Computed values

compound	system	functional	remark	most favorable packing density by energy per molecule (2.29 or 4.58) [molecules/nm²]
bare monoclinic HfO2(-111)	ordered monolayer of the carboxylic acid C19H38O2 (R-COOH → RCOO* + H*, R = octadecyl, H* on a surface anion)	BEEF-vdW on rev-vdW-DF2 geometries	this kind of calculation missed its lab check	2.29